Simulation summary

InScMgSiO<sub>6</sub> [R3], same cell size and shape as MgAlInSiO<sub>6</sub>; HSE06; average distance from each atom to its closest neighbor 1.846 Å; average Sc-site bond length (6 nearest neighbors) 2.069 Å
MoCdF<sub>6</sub> [R-3]; HSE06 (remark: doubtful: it relaxed to a cell whose proportions differ from the given one's by over 8%); volume 17 Å3/atom
ZnCaSi [P-6m2]; HSE06; computed band gap E<sub>g</sub> 0.0 eV
CrZrSi<sub>4</sub>C<sub>6</sub> [Pmm2]; PBEsol; net magnetic moment μ 0.1 μ_B/atom
Ga<sub>3</sub>Au<sub>3</sub>Se<sub>4</sub>Te<sub>2</sub>, 2D slab; PBEsol+D3(BJ); density of states within about 0.2 eV of the Fermi energy 0.271 states/eV per atom
C12H12N2Te2 [P-1], at 4 GPa; TASK; hole conductivity effective mass (directional harmonic mean) 0.841 m_0
PuPd3C [Pm-3m]; LDA; net magnetic moment μ 1.0 μ_B/atom
NiMn<sub>4</sub>Ta<sub>5</sub> [P4/mmm], under an applied pressure of 8 GPa; r²SCAN; density of states within about 0.2 eV of the Fermi energy 0.551 states/eV per atom
AuScPbSe<sub>3</sub> [P2<sub>1</sub>/m]; r²SCAN; formation energy from the elements -1.0 eV/atom
D022 Pd<sub>3</sub>Nb, ε<sub>biax</sub> = +1.5% in the (110) plane; PBEsol+DMFT; largest long-lived d-shell local moment in the paramagnetic state 0.171 μ_B; largest unscreened (instantaneous) d-shell local moment 1.778 μ_B; quasi-particle mass in units of the bare band mass 1.156
Cu<sub>4</sub>FeV [Cmmm]; r²SCAN (remark: doubtful); density of states within about 0.4 eV of the Fermi energy 0.565 states/eV per atom; G<sub>VRH</sub> 54.05 GPa; E<sub>VRH</sub> 144.2 GPa; ω<sub>max</sub>(Γ) of the simulation cell 274.6 1/cm; largest local magnetic moment (spin contribution) 2.655 μ_B; ν<sub>VRH</sub> 0.334
C<sub>4</sub>Cl<sub>4</sub>S<sub>3</sub> [P-1], under an applied pressure of 3 GPa; CAM-B3LYP; computed minimum direct energy gap 5.885 eV
BiMn<sub>2</sub>Na<sub>3</sub>O<sub>6</sub> [C2], ε<sub>biax</sub> = +2.25% in the (001) plane; PBEsol (remark: doubtful); hole conductivity effective mass (directional harmonic mean) 1.752 m_0
Pt<sub>4</sub>Mo [I4/m], ε<sub>biax</sub> = +1.2% in the (001) plane; MEAM (force field); volume 15 Å3/atom
Zr2TiS4Se2 [P3m1]; LAK; computed minimum direct energy gap 0.377 eV
CuSiSbS [R3m]; LDA; volume 21 Å3/atom
ordered Al<sub>0.5</sub>In<sub>0.5</sub>S [R3m], same cell size and shape as ScInS<sub>2</sub>; TPSSh (remark: doubtful: a control may not isolate what it is meant to, or may not be quite as described); computed band gap E<sub>g</sub> 0.6 eV
Pd<sub>7</sub>Sb [Fm-3m]; r²SCAN; volumetric mass density 11.56 g/cm³; average distance from each atom to its closest neighbor 2.803 Å; lattice parameter a 7.927 Å; average Pd-site bond length (12 nearest neighbors) 2.803 Å
Pb2MgSnS4 [R-3m]; HSE06; volume 24 Å3/atom
HfMgO<sub>3</sub> [P4mm]; PBEsol; electron effective mass m* 0.39 m_0
ZnPb<sub>5</sub>Se<sub>6</sub> [C2/m], under uniaxial strain of +2% in the [001] direction; r²SCAN; electron effective mass m* 0.19 m_0
GeTeF<sub>6</sub> [R-3], under an applied pressure of 5 GPa; PBE0; computed minimum direct energy gap 4.272 eV
Ni<sub>7</sub>Pt<sub>5</sub> [Cm]; r²SCAN; density of states within about 0.4 eV of the Fermi energy 1.118 states/eV per atom; degree of spin polarisation around E<sub>F</sub> -59.59 %; largest local magnetic moment (spin contribution) 0.913 μ_B
ordered W<sub>2.5</sub>Mo<sub>0.5</sub>Ni [P-4m2]; PBEsol; density of states within about 0.2 eV of the Fermi energy 1.034 states/eV per atom